Formula, Space group, Case, Functional, Remark, E_vac − E_CBM [eV]
VLiSe2, "R3m, #160", "(11-20) surface plane, film thickness 16.8 Å", r2SCAN, -, 4.35
AsSeCl, -, "neutral Cl vacancy in a sheet, calculated in a cell of 36 atoms", PBEsol+D3(BJ), doubtful, 4.60
Sb2SeS2, -, ultrathin sheet, LDA, -, 4.63
PtHgCl6, "C2/m, #12", "ultrathin sheet, 1 layer thick", HISS, -, 5.16
NaO2Cl, "C2/c, #15", "(010) surface plane, film thickness 12.9 Å", PBEsol, -, 2.01
AlZnPS, -, "film with its surfaces parallel to the (11-20) planes, thickness t ≈ 13 Å (ordered-cell indices)", LDA, -, 4.22
GaSrSiH, "P3m1, #156", "(11-20) surface plane, film thickness 4.2 Å", r2SCAN, -, 3.11
SnAg2BaS2Se2, "C2, #5", "(100) surface plane, film thickness 4.1 Å", r2SCAN+SOC, -, 3.59
GaIn4PAs4, "Cm, #8", "(010) surface plane, film thickness 4.2 Å", HSE06, -, 3.33
ilmenite-type calcium stannate, -, "(10-11) surface plane, film thickness 4.5 Å", PBEsol, -, 2.26
Cd4MgSe2Te3, "Cm, #8", "(010) surface plane, film thickness 4.5 Å", HISS, -, 3.22
SiAsS, "P-1, #2", "ultrathin sheet, 1 layer thick", HSE03, -, 3.64
InKTe2, "I4/mcm, #140", "(100) surface plane, film thickness 8.6 Å", PBEsol, -, 3.85
InCuMg2S4, "I-42m, #121", "(100) surface plane, film thickness 8.4 Å", r2SCAN, -, 3.77
In2Bi2Sb2Te9, "Cm, #8", "ultrathin sheet, 1 layer thick", r2SCAN, doubtful, 4.79
Pt2S3Se, P21/m, "sheet, 2 layers", rev-vdW-DF2, -, 4.98
Hg4CdSTe4, "Imm2, #44", "(100) surface plane, film thickness 4.5 Å", r2SCAN, -, 3.69
InHgCsCl6, "P312, #149", "(11-20) surface plane, film thickness 10.1 Å", r2SCAN, -, 4.35
CuLuSi, "P63/mmc, #194", "(11-20) surface plane, film thickness 4.1 Å", optB88-vdW, -, 3.98
Sb2OS2 (antimony oxysulfide), "Cmc21, #36", "(100) surface plane, film thickness 5.8 Å", TASK, "doubtful: the cells may differ in a second way, such as a distortion that only some of them made, so their differences needn't come from the stated change", 3.94
Sn2Sr5, -, "film with its surfaces parallel to the (001) planes, ca. 8 Å thick, outermost tin exchanged for lead", HSE06, -, 2.82
HC2N3, Cmc21, "(110) surface, 3.9 Å film", r2SCAN+D3(BJ)-ATM, -, 3.75
IrYO4, "P21/c, #14", "(001) surface plane, film thickness 3.6 Å", HSE06, -, 4.05
MgZnTe2, Pnma, "(001) surface, 11.5 Å film", r2SCAN, -, 2.90